Computed values

| crystal | symmetry | case | experimental value | method | remark | CBM effective mass [m_e] |
|---|---|---|---|---|---|---|
| ordered Ti0.5Zr0.5O2 | C2/m, no. 12 | +3% uniaxial strain along [001], other dimensions held | - | v2-sregTM | doubtful | 3.02 |
| C5H3I2N | Fmm2, no. 42 | - | - | AK13 | doubtful | 8.63 |
| CsRbOsO4 | I-4, no. 82 | - | - | DFT (LDA) | - | 2.53 |
| ordered Sn0.5Ge0.5Si2N4 | Pm, no. 6 | +1% uniaxial strain along [100] | - | DFT-PBEsol | - | 0.43 |
| K2GeI6 | I4/m, no. 87 | - | - | DFT (r2SCAN) | - | 0.34 |
| La4Ti3O12 | R-3, no. 148 | - | - | DFT-PBEsol | - | 1.60 |
| B2Al4As5P | P3m1, no. 156 | - | - | DFT (r2SCAN) | - | 0.13 |
| Ba3As2O8 | R-3m, no. 166 | on the lattice of Ba3Nb2O8 | - | DFT (r2SCAN) | - | 0.41 |
| C10H5ClO3 | P-1, no. 2 | at 2 GPa | - | r2SCAN+D3(BJ)-ATM | - | 3.85 |
| MgSnPSb | I212121 | on the lattice of MgSnPAs | - | hybrid DFT (HSE06) | - | 0.22 |
| fcc Ar | Fm-3m, no. 225 | - | electron mass 0.5 m_e (solid, from Wannier series of Xe impurity, impurity exciton spectra) | rVV10 | - | 0.54 |
| C6H4BrNO3 | P21/c, no. 14 | at 3 GPa | - | r2SCAN+D3(BJ) | - | 1.45 |
| ordered Mg0.5Zn0.5PbS2 | I-4, no. 82 | at 4 GPa | - | DFT-PBEsol | - | 0.39 |
| S | Cmme, no. 67 | - | - | rVV10 | doubtful: it relaxed to a cell whose proportions differ from the given one's by over 8% | 0.17 |
| AgHf2N3 | P-3m1, no. 164 | - | - | BEEF-vdW | - | 0.51 |
| In2AlP2As | P3m1, no. 156 | - | - | hybrid DFT (HSE06) | - | 0.11 |